- Ru(CH2CHCHCH2) on the (10-11) surface of ruthenium: r2SCAN+rVV10//rev-vdW-DF2 (remark: the same calculation in rev-vdW-DF2 missed its lab check) formation energy E_f with respect to solid ruthenium and gaseous CH4 and H2 3.21 eV